1. Mn₃PtTe₄ [C2/m], spin-restricted: r2SCAN+rVV10 (remark: doubtful: it includes the strain energy of another functional's geometry) E − EFM (FM-initialized reference) 1441 meV per Mn atom
2. Mn₆GaSn [P6̄m2], spin-restricted: AM05 (remark: doubtful: it includes the strain energy of another functional's geometry) E − EFM (FM-initialized reference) 109.7 meV per Mn atom
3. Mn₆AlGaC₂ [Fm3̄m], antiferromagnetic order between adjacent (111) planes: DFT-r2SCAN (remark: doubtful: it includes the strain energy of another functional's geometry) E − EFM (FM-initialized reference) 17.24 meV per Mn atom
4. L12 MnZn₃ [Pm3̄m], antiferromagnetic order between adjacent (110) planes: RPBE (remark: doubtful: it includes the strain energy of another functional's geometry) E − EFM (FM-initialized reference) -47.38 meV per Mn atom
5. BaMnO₃ [P6₃mc], antiferromagnetic order between adjacent (0001) planes: DFT-PBE (remark: doubtful: it includes the strain energy of another functional's geometry) E − EFM (FM-initialized reference) -177.2 meV per Mn atom
6. MgMnZnN₃ [Cc], spin-restricted: optB88-vdW (remark: doubtful: it includes the strain energy of another functional's geometry) E − EFM (FM-initialized reference) 197.9 meV per Mn atom
7. LaMnZn2 [P4/mmm], spins alternating (100) planes: PW91 (remark: doubtful: it includes the strain energy of another functional's geometry) E − EFM (FM-initialized reference) 67.69 meV per Mn atom
8. Mn₂Sb₂Te₅ [P3̄m1], antiferromagnetic order between adjacent (101̄1) planes: DFT-r2SCAN (remark: doubtful: it includes the strain energy of another functional's geometry) E − EFM (FM-initialized reference) -14.54 meV per Mn atom
9. Mn2SeSO8 [Amm2], no spin: DFT-PBE E − EFM (FM-initialized reference) 1220 meV per Mn atom
10. antiperovskite Mn3ZnC [Pm-3m], no spin: DFT-PBEsol (remark: doubtful: it includes the strain energy of another functional's geometry) E − EFM (FM-initialized reference) 157.8 meV per Mn atom
11. LiMnSnO4 [Pmc21], no spin: revTPSS (remark: doubtful: it includes the strain energy of another functional's geometry) E − EFM (FM-initialized reference) 1333 meV per Mn atom
12. HfMn₆Sn₆ [P6/mmm], spin-restricted: DFT (LDA) (remark: doubtful: it includes the strain energy of another functional's geometry) E − EFM (FM-initialized reference) 234.3 meV per Mn atom
13. CaMn₂Pb₂ [I4/mmm], antiferromagnetic order between adjacent (110) planes: r2SCAN+rVV10 (remark: doubtful: it includes the strain energy of another functional's geometry) E − EFM (FM-initialized reference) -2.62 meV per Mn atom
14. MnSbS2Br [C2/m], no spin: DFT-r2SCAN (remark: doubtful: it includes the strain energy of another functional's geometry) E − EFM (FM-initialized reference) 2635 meV per Mn atom
15. Na5MnO5 [C2/c], no spin: DFT-r2SCAN (remark: doubtful: it includes the strain energy of another functional's geometry) E − EFM (FM-initialized reference) 1412 meV per Mn atom
16. K3NaMnCl6 [R-3c], no spin: PBE+U (remark: doubtful: it includes the strain energy of another functional's geometry) E − EFM (FM-initialized reference) 4941 meV per Mn atom